Q: What does DFT-PBE give for V4InC3 [P63/mmc] (+3% biaxial strain in the (0001) plane)?
A: The density of states within about 0.4 eV of the Fermi energy is 0.628 states/eV per atom, the E(ε) − E(0) is 26.68 meV atom⁻¹ and the average in-plane normal stress (+ tensile, − compressive) is 11.65 GPa.

Q: What does DFT-PBEsol give for TiV2NbS8 [Cmm2]?
A: The density of states within about 0.4 eV of the Fermi energy is 0.626 states/eV per atom.

Task: estimate the DFT-PBE result for KCo2Hg9 [P6/mmm] (uniaxial strain ∥ [1-100]: +1%).
Answer: density of states within about 0.4 eV of the Fermi energy 0.728 states/eV per atom, near-E_F spin polarization -47.13 %, largest single-site spin moment (m_max) 1.311 μ_B, E(ε) − E(0) 0.187 meV atom⁻¹ and axial stress under uniaxial loading (tensile positive) 0.233 GPa

Task: estimate the DFT (LDA) result for VCoSi [Pnma] (under biaxial strain of -3% in the (100) plane).
Answer: density of states within about 0.4 eV of the Fermi energy 0.708 states/eV per atom

Q: What does SCAN give for NbV3O8 [Cmmm]?
A: The density of states within about 0.4 eV of the Fermi energy is 0.371 states/eV per atom, the near-E_F spin polarization is 99.94 % and the largest single-site spin moment (m_max) is 1.379 μ_B.

Q: What does DFT-PBEsol give for HfMoSi [Pnma] (under biaxial strain of +3% in the (001) plane) (remark: doubtful: the average over energy may be far from the value at the Fermi level itself, and can even change the other way)?
A: The density of states within about 0.4 eV of the Fermi energy is 0.446 states/eV per atom.

Task: estimate the DFT-r2SCAN result for MoSn3S8 [R-3m] (under biaxial strain of +2.4% in the (0001) plane).
Answer: density of states within about 0.4 eV of the Fermi energy 0.451 states/eV per atom, E(ε) − E(0) 6.742 meV atom⁻¹ and average in-plane normal stress (+ tensile, − compressive) 1.862 GPa

Q: What does rSCAN give for gamma-Co2SiO4?
A: The density of states within about 0.4 eV of the Fermi energy is 0.539 states/eV per atom, the near-E_F spin polarization is -99.91 % and the largest single-site spin moment (m_max) is 2.675 μ_B.
Experiment gives Co2SiO4 (orthorhombic, Pnma) an ordered moment of 3.3 μB (for Co, 4.2 K).

Task: estimate the DFT-r2SCAN result for Pb3H5Br [Cmc21] (under 4.5 GPa pressure).
Answer: density of states within about 0.4 eV of the Fermi energy 0.088 states/eV per atom

Task: estimate the DFT (LDA) result for HfTi7Si8 [Cm] (-2.4% uniaxial strain along [010], other dimensions held).
Answer: density of states within about 0.4 eV of the Fermi energy 0.375 states/eV per atom, E(ε) − E(0) 8.403 meV atom⁻¹ and axial stress under uniaxial loading (tensile positive) -7.480 GPa

Q: What does vdW-DF-C09 give for Hf2ZrSnSe8 [P2/m] (with the lattice vectors of Hf2ZrSnS8)?
A: The density of states within about 0.4 eV of the Fermi energy is 0.169 states/eV per atom.

Q: What does DFT-PBE give for Ti3AgS3 [P63/mmc]?
A: The density of states within about 0.4 eV of the Fermi energy is 0.877 states/eV per atom.